## Li2MgH4 (Cmmm)
r2SCAN results
shear modulus: 26 GPa
Young's modulus: 59 GPa

## MgSrBaAs2 (Cmc21)
r²SCAN+rVV10 results
shear modulus: 26 GPa
Young's modulus: 65 GPa

## γ-elemental boron
r2SCAN results
shear modulus: 247 GPa
Young's modulus: 544 GPa
experimental value: B (phase not stated): shear modulus 201 GPa (ceramic, ultrasonic velocity), Young's modulus 400 GPa (fiber)

## CuRh2Ba (R-3m)
r2SCAN results
shear modulus: 35 GPa
Young's modulus: 95 GPa

## niobium gallium carbide MAX phase
r2SCAN results
shear modulus: 112 GPa
Young's modulus: 280 GPa

## Y3Ba5S8 (R-3m)
r2SCAN results
shear modulus: 36 GPa
Young's modulus: 90 GPa

## MgAl2SiN4 (I-42m)
r²SCAN+rVV10 results
shear modulus: 120 GPa
Young's modulus: 300 GPa

## V3Mg3CuNaO12 (C2/c)
r²SCAN+U results
shear modulus: 44.5 GPa
Young's modulus: 117 GPa

## Ba3Fe2O6 (I4/mmm)
r²SCAN+U results
shear modulus: 49 GPa
Young's modulus: 127 GPa

## OsAl2 (I4/mmm)
r2SCAN results
shear modulus: 157 GPa
Young's modulus: 376 GPa

## MnCa6N5 (P63/mcm)
r2SCAN results
shear modulus: 42 GPa
Young's modulus: 108 GPa

## BiGa8Sb7 (F-43m)
r²SCAN+rVV10 results
shear modulus: 34 GPa
Young's modulus: 83 GPa

## ZrKS2F (Pnma)
r²SCAN+rVV10 results
shear modulus: 15 GPa
Young's modulus: 42 GPa

## Sc4TeS2 (Cmcm)
r2SCAN results
shear modulus: 35 GPa
Young's modulus: 93 GPa

## rock-salt barium monotelluride (Fm-3m)
r²SCAN+rVV10 results
shear modulus: 19 GPa
Young's modulus: 47 GPa

## Bi2CuTi4 (I4/mcm)
r2SCAN results
shear modulus: 47 GPa
Young's modulus: 120 GPa

## Sc2Co (I4/mcm)
r2SCAN results
shear modulus: 12 GPa
Young's modulus: 35 GPa

## Heusler MnCo2Si
r2SCAN results
shear modulus: 129 GPa
Young's modulus: 328 GPa

## AgVTeO5 (P21/c)
r²SCAN+U results
shear modulus: 19 GPa
Young's modulus: 49 GPa

## Ta2LaNa2O7 (I4/mmm)
r2SCAN results
shear modulus: 49 GPa
Young's modulus: 128 GPa

## Hg3AsBr3 (Pnma)
r²SCAN+rVV10 results
shear modulus: 9.8 GPa
Young's modulus: 26 GPa

## Hf2Ta2C3 (C2/m)
r2SCAN results
shear modulus: 157 GPa
Young's modulus: 384 GPa

## Mn5Ge3 (P63/mcm)
r2SCAN results
shear modulus: 61 GPa
Young's modulus: 153 GPa

## Hf7N8 (P-1)
r2SCAN results
shear modulus: 169 GPa
Young's modulus: 414 GPa

## IrNiO4 (I41md)
r2SCAN results
shear modulus: 94 GPa
Young's modulus: 247 GPa

## Ni13Fe3 (P-6m2)
r2SCAN results
shear modulus: 102 GPa
Young's modulus: 263 GPa

## IrNi2Li (Cmmm)
r2SCAN results
shear modulus: 93 GPa
Young's modulus: 240 GPa

## perovskite VCdO3
r2SCAN results
shear modulus: 88 GPa
Young's modulus: 232 GPa

## Al5Mn3 (P4/mmm)
r2SCAN results
shear modulus: 61 GPa
Young's modulus: 154 GPa

## Fe4NaB4 (P42/n)
r2SCAN results
shear modulus: 107 GPa
Young's modulus: 256 GPa

## In5Pt (I4/mcm), non-spin-polarized
r²SCAN+rVV10 results
shear modulus: 34.5 GPa
Young's modulus: 89.9 GPa

## holmium orthoferrite (HoFeO3)
r2SCAN results
shear modulus: 90 GPa
Young's modulus: 234 GPa